r²SCAN+rVV10 gives Hg₂PoSe [Cmmm] a volume of 35.1 Å^3/atom.

GGA-PBEsol predicts that ScRhSi [Pnma] has a B0 of 161 GPa.

Experimentally, K2ZrO3 (Pnma) has a density of 3.3 g/cm³ (single crystal, X-ray density, X-ray diffraction). r²SCAN predicts that K₂ZrO₃ [Cmc2₁] has a crystallographic density Dx of 3.37 g/cc, a ΔE vs. competing phases of 6 meV atom⁻¹ and a cohesion energy of 5.34 eV/atom.

HSE gives ordered HgTa₀.₅Nb₀.₅O₃ [P1] a net magnetization of 0.00 μB/atom.

HSE06+D3 predicts that CsIBr₂ [P6₃/mmc] has a calculated energy band gap of 2.85 eV.

r²SCAN predicts that the (0001) Sc₄As₃Te surface [P6₃/mmc] has a γ_surf of 0.99 J/m².

r²SCAN, from the Fermi surface predicts that B19 MoIr [Pmma] has a ⟨ωp⟩ of 6.90 eV.

r²SCAN+U gives K2BaNiO3 [P4/mmm] a B0 of 49 GPa.

r²SCAN+U predicts that the (010) SrLaMnNbO₆ surface [Pc] has a VBM depth below vacuum of 4.98 eV.

r²SCAN+U predicts that Mo2O3 [P-31c] has a B0 of 187 GPa.

r²SCAN gives RbAlF₄ [P4/mbm] a formation energy per atom of -3.67 eV/atom.

Slack's formula on r²SCAN's elastic constants gives CsRbZrTe₃ [P2₁/c] a phonon thermal conductivity at T = 300 K (Slack model) of 0.1 W/(m·K).